We ran PBE+D3(BJ) on a 2D form of Sn3Se5S (remark: doubtful: it includes the strain energy of another functional's geometry) and found that its ΔE_mix vs. isostructural 2D SnSe2 and 2D SnS2 is 2.227 meV atom⁻¹.